Simulation summary

Cs3RbCu2P2 in Pm, -3.6% biaxial strain in the (100) plane / r2SCAN meta-GGA / lowest zone-centre optic mode frequency (negative when imaginary): 41.34 cm^-1
tetragonal Al₂GeS in No. 122, -1.5% (110) biaxial strain / SevenNet-l3i5 (machine-learned potential) / lowest zone-centre optic mode frequency (negative when imaginary): 83.17 cm^-1
3R-silver aluminate, -1.6% (0001) biaxial strain / r2SCAN meta-GGA / lowest zone-centre optic mode frequency (negative when imaginary): 93.70 cm^-1 / orientation-averaged phonon thermal conductivity at room temperature: 58.30 W/m·K / phonon thermal conductivity κph in the plane normal to c at room temperature: 64.02 W/m·K / lattice thermal conductivity κL along c at room temperature: 46.86 W/m·K / mean phonon thermal conductivity κph at room temperature, excluding phonon-isotope scattering: 59.10 W/m·K
tetragonal BaMg₂AgAu in No. 107 / GGA-PBEsol / lowest zone-centre optic mode frequency (negative when imaginary): 70.67 cm^-1 / phonon-limited in-plane resistivity ρab at room temperature: 13.26 micro-ohm cm / ρc (phonon-limited, 300 K): 17.21 micro-ohm cm / electron-phonon coupling strength λ: 0.276 / conduction-electron mean free path at room temperature: 11.50 nm
tetragonal Hf₄RhIn in No. 123, -1.2% (001) biaxial strain / r2SCAN meta-GGA / lowest zone-centre optic mode frequency (negative when imaginary): 55.62 cm^-1
Hf2ZrSSe5 in Cm, -1% biaxial strain in the (001) plane / MACE-MPA-0+D3(BJ) (machine-learned potential) / lowest zone-centre optic mode frequency (negative when imaginary): 53.61 cm^-1
monoclinic CuSnSeS₂ in No. 12 / r2SCAN+rVV10 / lowest zone-centre optic mode frequency (negative when imaginary): 41.82 cm^-1
trigonal HfZrPtSe₆ in No. 156, +0.5% (0001) biaxial strain / rVV10 / lowest zone-centre optic mode frequency (negative when imaginary): 20.49 cm^-1
monoclinic Cd₂Pb₂BiAs₃ in No. 5, in the Cd₂Sn₂BiAs₃ lattice / GGA-PBEsol / lowest zone-centre optic mode frequency (negative when imaginary): 18.63 cm^-1
rhombohedral ZnHfO₃ in No. 148 / r2SCAN+D3(BJ) / lowest zone-centre optic mode frequency (negative when imaginary): 112.7 cm^-1 / orientationally averaged electronic relative permittivity εr,∞: 4.331 / direction-averaged n(0): 2.081 / birefringence Δn (ne − no): -0.122
tetragonal Li₃InAl₂S₆ in No. 82, in the Li₃InAl₂Se₆ lattice / r2SCAN meta-GGA / lowest zone-centre optic mode frequency (negative when imaginary): 60.54 cm^-1 / orientationally averaged electronic relative permittivity εr,∞: 4.043 / direction-averaged n(0): 2.011 / birefringence Δn (ne − no): 0.071
In2BiSbSe4 in P2/m, -1.6% biaxial strain in the (001) plane / r2SCAN meta-GGA / lowest zone-centre optic mode frequency (negative when imaginary): -38.39 cm^-1